DFT results

## SnSiO4 [Cmmm], -1.5% biaxial strain in the (100) plane
MACE-MPA-0 (machine-learned potential) results
lowest optical phonon at the zone centre (negative if imaginary): 138.9 cm⁻¹

## caesium sulphide (Cs2S) [Fm-3m, No. 225]
GGA-PBE results
static dielectric constant: 7.6

## SnZrO3 [R3m, No. 160], +1% biaxial strain parallel to (0001)
GGA-PBEsol results
energy relative to the unstrained cell: 2.227 meV/atom
mean in-plane stress, positive in tension: 2.624 GPa

## ScNbN2O [Cmmm, No. 65], +2% uniaxial deformation along [010], cell otherwise fixed
GGA-PBE results
energy relative to the unstrained cell: 4.554 meV/atom
uniaxial stress, positive in tension: 4.653 GPa

## ordered AlSb0.25P0.75 [P-43m, No. 215], +2% uniaxial deformation along [001], cell otherwise fixed
MACE-MPA-0+D3(BJ) (machine-learned potential) results
remark: without LO-TO splitting
highest zone-center phonon frequency: 388 cm⁻¹

## MgZnO2 [P-6m2], +1.6% uniaxial strain along [0001]
PET-OMAD-S (machine-learned potential) results
remark: without LO-TO splitting
highest zone-center phonon frequency: 518 cm⁻¹

## CuZn3O4 [Amm2, No. 38]
MACE-MPA-0 (machine-learned potential) results
bulk modulus: 119 GPa

## V3AgZn8 [P4/mmm, No. 123]
GGA-PBE results
remark: doubtful
volume: 14.5 Å³ per atom

## ScSbTe3 [Immm, No. 71], P = 4 GPa
GGA-PBE results
volume: 28.5 Å³ per atom

## WTiV2Si4 [Pmm2, No. 25], -2.25% (100) biaxial strain, out-of-plane dimension fixed
GGA-PBEsol results
density of states within about 0.2 eV of the Fermi level: 0.454 states/eV per atom
mean in-plane stress, positive in tension: -10.16 GPa

## ScTaO4 [Cmmm], on the lattice of VTaO4
HSE03 results
calculated band gap: 3.91 eV

## BaAl2HfO6 [P4/mmm, No. 123], P = 6 GPa
GGA-PBE results
volume: 10.3 Å³ per atom

## Mg2SnTiO6 [P4/mmm, No. 123], P = 3 GPa
GGA-PBEsol results
lattice constant a: 5.475 Å
lattice constant c: 3.887 Å
density: 4.435 g/cm³
mean distance to the nearest neighbour: 2.078 Å
mean distance from the Mg site to its 12 nearest neighbours: 2.741 Å

## ordered Ga0.25Al0.75N [Pm, No. 6], -3% uniaxial deformation along [100]
PET-MAD-S 1.6 (machine-learned potential) results
energy relative to the unstrained cell: 9.810 meV/atom
uniaxial stress, positive in tension: -9.549 GPa

## HgMnTe2 [P-4m2, No. 115]
SCAN results
largest spin moment on one atom: 4.201 μB

## In4NPAs2 [Pm, No. 6], +1.2% uniaxial deformation along [010]
PBEsol+D3 results
energy relative to the unstrained cell: 0.867 meV/atom
uniaxial stress, positive in tension: 0.970 GPa